At the r2SCAN level, the point defect Cu_Si in pyrite-type N2Si (site fraction 1/8) shows a cell length a of 4.468 angstrom, a doped-site bond distance d_avg, averaged over the 6 nearest neighbours of 1.976 angstrom and a volumetric strain based on volume per atom of 1.844 %.